First-principles data

r2SCAN+rVV10 gives In3AsS3 (space group Cm) an effective hole mass parallel to b of 0.30 mₑ, a hole effective mass at 11° from the a axis of 3.2 mₑ and an effective mass of holes at 11° to the ab-plane normal of 9.4 mₑ.